DFT results

We ran r2SCAN on SrCo2N2(1 0 0) [I4/mcm] (film 9.0 angstroms in thickness) and found that its surface formation energy is 2.12 J/m². We ran PBEsol on BaSrCoVO6 [F-43m] and found that its K0 is 186 GPa. When TiNb2Mo3(0 1 0) [Amm2] (film 6.8 angstroms in thickness) is calculated with r2SCAN, the nearest-neighbor distance averaged over all atoms is 2.700 Å, the film thickness measured between the outermost atomic centers is 4.645 Å and the smallest interatomic separation is 2.663 Å. When a chlorine substitutional on bromine in Cs2HfBrI5 [I4mm] (substitution level 1/4) is calculated with r2SCAN, the unit-cell parameter a is 8.324 Å, the unit cell dimension c is 11.54 Å, the mean distance between the dopant and the closest atom is 2.409 Å and the relative change in volume per atom is -0.134 %. When the neutral oxygen vacancy (site 1 of 5) in ZnTe2V2O10 [P-1] (periodic cell with 30 atoms) is calculated with r2SCAN, the largest host-atom relaxation distance is 0.298 Å. We ran PBEsol+U on Li2UBr6(0 1 0) [C2/m] (film 11.7 angstroms in thickness) and found that its ionization energy is 6.86 eV. When D022 NbAl3 [I4/mmm] is calculated with optB88-vdW, the N(E) within ~0.4 eV of EF is 0.171 states/eV per atom. When RhPt3Al4 [R3] is calculated with MS1, the N(E) within ~0.4 eV of EF is 0.416 states/eV per atom. When Li substituting for Cd in stannite Cu2CdGeSe4 [I-42m] (1 in 4) is calculated with PBEsol, the theoretical energy separation between the highest filled and lowest empty states is 0.000 eV. When YScAuAg [F-43m] is calculated with PBEsol, the elastic stiffness constant C44 is 25.59 GPa, the νH is 0.380, the longitudinal acoustic velocity (polycrystalline average) is 3.817 km s⁻¹, the aggregate shear-wave velocity VS is 1.680 km s⁻¹ and the Debye temperature ΘD from the average sound velocity is 205.0 K. We ran r2SCAN on Au2Ag8Zn(1 1 0) [C2/m] (film 7.8 angstroms in thickness) and found that its nearest-neighbor distance averaged over all atoms is 2.784 Å, its film thickness measured between the outermost atomic centers is 7.125 Å and its smallest interatomic separation is 2.710 Å. When the neutral calcium vacancy in CaLa2SnO [P4/mmm] (vs. pure elements, 30 atoms/cell) is calculated with SevenNet-l3i5 (machine-learned potential), the E_form is 0.39 eV. We ran HSE12s on the (110) surface of Ni3Fe [P4/mmm] (3.5 Å film) and found that its N(E) within ~0.2 eV of EF is 0.191 states/eV per atom, its spin polarization around the Fermi energy is 43.63 % and its largest atomic spin magnetic moment is 3.434 Bohr magnetons. We ran PBEsol on HfCoAl(10-10) [P-62m] (film 11.8 angstroms in thickness) and found that its vacuum work function is 4.09 eV. When Cu2Al(0 0 1) [I4_1/amd] (film 11.1 angstroms in thickness) is calculated with r2SCAN+D3(BJ)-ATM (remark: doubtful), the vacuum work function is 4.52 eV. We ran PET-MAD-S 1.6 (machine-learned potential) on Ti2Mo2CN [Imm2] and found that its G_Hill is 91.05 GPa, its Young's modulus (Voigt–Reuss–Hill average) is 239.1 GPa, its νH is 0.313, its longitudinal acoustic velocity (polycrystalline average) is 6.920 km s⁻¹, its aggregate shear-wave velocity VS is 3.609 km s⁻¹ and its Debye temperature ΘD from the average sound velocity is 519.1 K.